First-principles data

Task: estimate the DFT (r2SCAN) result for LaFeS3 (#221) (remark: doubtful: it includes the strain energy of another functional's geometry).
Answer: ΔEf -1.25 eV/atom

Q: What does DFT (r2SCAN) give for Au2CuSn (F-43m) (at 1.5 GPa)?
A: The DOS near EF (about ±0.2 eV) is 0.232 states/eV per atom and the mean Fermi velocity ⟨vF⟩ is 10.82 10⁵ m/s.